Computed values

formula  space group  system  theory  remark  result
chalcopyrite CuBSe2  I-42d  +1% biaxial strain in the (100) plane  DFT-PBEsol  -  directional harmonic mean hole mass ⟨1/mh*⟩⁻¹ 0.339 m₀; median energy of optical excitations 4.439 eV; strain energy per atom 1.440 meV per atom; avg. in-plane stress (+ = tension) 1.413 GPa
Y2AuCu  Fm-3m  -  DFT-r2SCAN  -  electronic density of states near the Fermi level (within about 0.2 eV) 0.527 states/eV per atom; average electron speed at the Fermi level 4.942 10⁵ m/s; arithmetic mean of the Voigt and Reuss shear moduli 35.12 GPa; modulus of elasticity (Hill average) 92.76 GPa; single-crystal elastic constant C11 131.3 GPa; single-crystal elastic constant C12 63.67 GPa
Sb3AsS3  R-3m  (0001)-plane biaxial strain: -0.75%  rev-vdW-DF2  -  electronic density of states near the Fermi level (within about 0.4 eV) 0.122 states/eV per atom; strain energy per atom 0.848 meV per atom; avg. in-plane stress (+ = tension) -0.681 GPa
cubic LaFeO3  Pm-3m  -  LAK  doubtful: it includes the strain energy of another functional's geometry  ΔE relative to P4/mbm 53.39 meV per atom
WCo2  Fd-3m  moments aligned ferromagnetically  DFT-PBEsol  -  unit cell dimension a 6.529 Å; density 14.40 g cm⁻³; average nearest-neighbor distance ⟨dNN⟩ 2.441 Å
NaCaTlGe  F-43m  -  rev-vdW-DF2  -  arithmetic mean of the Voigt and Reuss shear moduli 22.29 GPa; modulus of elasticity (Hill average) 54.97 GPa; single-crystal elastic constant C11 64.33 GPa; single-crystal elastic constant C12 19.36 GPa; single-crystal elastic constant C44 22.15 GPa; Poisson's ratio from the Hill-averaged bulk and shear moduli 0.233
Zn2OS  Pmmn  -  DFT-HSE06  -  theoretical Eg (direct) 2.677 eV
FeCo10Ni  Pmm2  -  DFT-HSE06  doubtful: the cell isn't fully relaxed  E_f -0.09 eV atom⁻¹